Computed values

| crystal | method | energy relative to the initial configuration [eV] |
|---|---|---|
| Si(001) slab with an additional 1 As, 2 Cl and 2 H (config. 774663) | PBEsol | -0.78 |
| HfO2: monoclinic HfO2 with 3 C and 1 Ti added, and 1 Hf and 1 O removed, in charge state +2, structure 029fd2 | PBEsol | -1.17 |